| Crystal | Symmetry | System | Method | Remark | Result |
|---|---|---|---|---|---|
| gaseous pentamethylcyclopentadiene (C5Me5H) | - | C atom (bonded to 3 H and C; C-C 1.53 Å), molecule in vacuo | r2SCAN+rVV10 | - | d_C-H 1.09 angstrom |
| α-quartz SiO2(0001) with 9.7 geminal silanols per nm² | - | surface Si atom (bonded to 3 O, and to F of the adsorbate; 1.1 Å below the adsorbate-free surface's top heavy atom) beside reacted F2 (split into FHO (with OH from the slab, with no bond to the surface) and F (on Si)), coverage 0.70 per nm² | r2SCAN ΔSCF on r2SCAN+rVV10 geometries | its lab check passed, but had no case like this; other products may be lower | Si 2p3/2 core-electron binding energy (CEBE) from the adsorbate-free substrate's vacuum level on a scale anchored to one measured line 109.18 eV; silicon 2p3/2 core-electron binding energy shift (ΔCEBE) from the same level in the substrate 0.49 eV; initial-state contribution to the substrate-referenced silicon 2p3/2 binding-energy shift 0.15 eV; final-state term of ΔE_B(Si 2p3/2) relative to the substrate peak 0.34 eV |
| TaSnS2 | P6_3/mmc | crystal structure from r2SCAN | LAK + Boltzmann transport with a constant mean free path | the same calculation in r2SCAN missed its lab check; may not be converged; so anisotropic that a polycrystal's value can lie far from the mean | initial slope dρ_H/dB of the ordinary Hall resistivity for B ∥ a at 295 K (negative if electron-like) 3.41 ×10⁻¹⁰ m³/C; ordinary Hall resistivity per unit field ρ_H/B at 295 K for weak B along c (negative for electron-like conduction) -1.79 ×10⁻¹⁰ m³/C; ordinary R_H at 295 K (low-field limit, directional average, negative if electron-like) 1.68 ×10⁻¹⁰ m³/C |
| the reaction CH2C(C)C(CH)CH2* → CH2C(C)C(C)CH2* + H* on Ru(10-15) | - | - | optB88-vdW//rev-vdW-DF2 | the same calculation in rev-vdW-DF2 missed its lab check | intrinsic activation energy of the surface step, from the adsorbed reactant 0.42 eV |
| AlN | - | V_Al defect, global-minimum configuration found for each charge state | r²SCAN | not checked against measurements | transition level ε(2-/3-) measured from the VBM 2.38 eV; pressure derivative of the (-2/-3) level position above the valence-band maximum 9 meV/GPa; shift per unit pressure of the (-2/-3) trap depth measured from the conduction band edge, E_C − E_T 33 meV/GPa |
| bare m-HfO2(-111) | - | reaction MoF6 → MoF5* + F* (dissociative adsorption), periodic surface cell, 1.31 nm² | transition-state theory on r2SCAN+rVV10 | this method missed its lab check on barriers; a higher saddle may lie on the way; a lower path may exist; the saddle covers only a later part of the step | log10 of the rate constant in s⁻¹ from the start of the path at 100 °C 3.0; log10 of the rate constant in s⁻¹ from the start of the path at 200 °C 4.8; log10 of the rate constant in s⁻¹ from the start of the path at 300 °C 6.1; log10 of the rate constant in s⁻¹ from the start of the path at 400 °C 6.9 |
| gaseous VBr | - | name: vanadium monobromide | ωB97X-D3(BJ) | - | zero-point energy 0.019 eV; harm. freq. 308 cm^-1 |
| amorphous InGaZnO4 of low density (5.53 g/cm³) | - | O atom (bonded to 2 In and 1 Zn at 1.90 to 2.07 Å), defect-free, quenched sample 8 | LAK on r2SCAN geometries | such values missed their lab check; a learned potential made the glass | ¹⁷O QCC (C_Q) 4.82 MHz |
| ScAl3 | Pm-3m | freestanding 1.18 nm (111) film, slab of 5 atomic layers, ordered F adlayer (3.5 atoms/nm²) on the top surface | PBEsol on rescaled r2SCAN geometries | - | DOS at E_F per conductor atom 0.457 states/(eV atom) |
| TaSi2 | P6_222 | Cu diffusing by the vacancy mechanism, on the Si sublattice, in a pair with one Si vacancy | RPBE on r2SCAN geometries | not checked against measurements | solute–vacancy binding energy (positive = attractive) -0.11 eV |
| silicon-doped HfO2 in the polar Pca2_1 phase, Si on 6.25% of cation sites | - | film constrained in plane to the (001) net of the polar phase, biaxially strained by -2%, own lowest-energy orientation, alloy modeled by one Hf30Si2O64 SQS | HSE06 on r2SCAN+rVV10 geometries | not checked against measurements | calculated E_gap (counting any defect levels) 5.96 eV |
| gaseous B(OMe) | - | name: methoxoboron | B2GP-PLYP-D3(BJ)//ωB97X-D3(BJ) | not checked against measurements | VIE 9.15 eV; first adiabatic ionization energy 8.82 eV |
| the aqueous cleavage of the Si-O bond of Si(OH)F2-OSi(OH)3 (a cluster model of SiO2) by water (helped by H3PO4) | - | 3 further explicit waters, etchant at 1 mol/L, an alternative to the lowest path found, associative path | LC-ωPBE-D3(BJ)/SMD//B3LYP-D4 | this method missed its lab check | ΔG‡(25 °C, largest rise from reactants or any earlier minimum) 61.6 kJ/mol |
| amorphous Si40C44H60 (SiC:H, [H] = 42 at.%) | - | reaction Si-C + H2 → Si-H + H-C of one molecule with one Si-C bond, at one 1.97 Å bond picked for a low transition state, with the attacked Si bonded to 3 C and 1 Si, and the leaving C to 2 H and 2 Si at angles of 103°, 110° and 130° to the bond | PBE0-D3(BJ) on r2SCAN+rVV10 geometries | the same calculation in r2SCAN+rVV10 missed its lab check on reaction energies; the glass is a bond-switching model | ΔE_rxn (vs. free molecule + empty glass, negative = favourable) -0.52 eV |
| inner-sphere complex formation in water ([Al(H2O)6]³⁺ + F⁻ ⇌ [AlF(H2O)5]²⁺ + H2O) | - | - | ωB97M-V/SMD//B3LYP-D4 with 12 explicit outer waters plus a DLPNO-CCSD(T) correction found without them | the same calculation in ωB97M-V/SMD missed its lab check; the method's mean absolute error on like measurements is 2.3 log units | log10 of the complex formation constant at 25 °C 8.0 |
| regular Si-Si bond with added H near the interface of nitrided SiO2 on Si(001) | - | 1.2 Å on the silicon side of interface no. 1 | HSE | one site in one model; not checked against measurements | hydrogen binding energy at ε_F = ε_VBM(Si), taking interstitial H at a depth of 8.6 Å in Si as the reference (positive when binding is favourable) 0.89 eV; energy released on capture of an interstitial H atom from 8.6 Å inside the Si with the Fermi level midway between the VBM and CBM of Si 0.89 eV; E_bind w.r.t. interstitial H lying 8.6 Å into the Si (ε_F = E_CBM of Si, positive if exothermic) 0.82 eV |
| (110)-oriented rutile TiO2 with a bare surface | - | top Ti atom (originally bonded to 5 O) carrying 3 CF3COO (the surface has 3 H on its O atoms), 1.15 nm^2 surface supercell | r2SCAN+rVV10 | a state may be metastable; sensitive to the slab's thickness | Bader atomic charge of Ti 2.36 e; total Bader charge on the ligands -2.04 e; displacement of the Ti atom toward the vacuum 1.80 angstrom; shortest Ti–surface bond length 1.85 angstrom; number of bonds still linking the Ti atom to the surface 3 |
| amorphous Ga-Zn oxide (Ga:Zn = 5:1) | - | O atom (bonded to 3 Ga; 3.54 Å from the defect) at interstitial H (charge -1; as a hydroxyl; nearest metals Zn at 2.4 Å, Ga at 2.4 Å, Ga at 2.9 Å, Ga at 3.1 Å and Ga at 3.6 Å) | LAK on r2SCAN geometries | such values missed their lab check; a learned potential made the glass; metals trap two of the electrons, and in HSE06 such forms are almost never as stable as charge +1; includes a lasting rearrangement of the glass | ¹⁷O QCC (C_Q) 5.49 MHz |
| Si | - | Pt_i defect, global-minimum configuration found for each charge state | DD-r2SCAN | - | P_min (q = 0), lowest principal value of the elastic dipole tensor P_ij (P > 0 for expansion) 8.0 eV; middle principal value of the elastic dipole tensor P_ij at q = 0 (positive = expands the crystal) 8.9 eV; largest principal value of the elastic dipole tensor in charge state 0 (positive for lattice expansion) 8.9 eV |
| a-Ga2O3:O_i | - | where at net charge 0 the defect is a peroxide dumbbell, its two O ends bound to Ga at 1.97/1.98 Å and 1.94/1.95 Å respectively | HISS | a learned potential made the glass; not checked against measurements, and a related check on crystals missed; one site in one model | transition level ε(0/2-) measured down from the CBM 1.93 eV; transition level ε(0/2-) measured from the VBM 2.71 eV |
| surface dissociation of OH* to H* + O* on Mo(110) precovered by oxygen (8.0 atoms nm⁻²) | - | cell cross-section 1.12 nm^2 | rev-vdW-DF2 | this method missed its lab check on clean surfaces' barriers; the layer rearranges into a higher form than its reference, and a lower one may exist | intrinsic activation energy of the surface step, from the adsorbed reactant 1.12 eV; E_TS − E(separately adsorbed products) 1.74 eV; transition-state destabilisation relative to the clean surface, both energies referenced to the gas (positive = less stable) 0.70 eV |
| gas-phase reaction Mo(NtBu)2Cl2 → Mo(NtBu)2Cl + Cl | - | - | a collision-limit estimate on CCSD(T)//PBE0-D3(BJ) | not checked against measurements | log10(k∞,max/s⁻¹) at 200 °C -26.6; log10(k∞,max/s⁻¹) at 300 °C -18.9; log10(k∞,max/s⁻¹) at 400 °C -13.4 |
| Si in place of one Mo atom 0.6 Å below the Si-terminated Mo3Si(110) surface | - | - | r2SCAN+rVV10 on rescaled rev-vdW-DF2 geometries | the same calculation in rev-vdW-DF2 missed its lab check on pure metals | substitution energy of Si for Mo relative to bulk Si and bulk Mo 1.07 eV; ΔE_seg (this site minus the equivalent site at 4.1 Å depth) -0.09 eV |
| the aqueous cleavage of the Si-N bond of Si(NH2)(OH)2-NHSiH3 (a cluster model of silicon nitride) by acid hydrolysis with H3O⁺ | - | 3 further explicit waters, etchant at 1 mol/L, associative path | DLPNO-CCSD(T)/CBS//B3LYP-D4 plus ωB97M-V/SMD solvation | this method missed its lab check; in ωB97M-V/SMD it lies below a neighboring minimum, so is no barrier from that side | ΔG‡(TS2, H transfer) measured from the separated reactants at 25 °C 0.6 kJ/mol |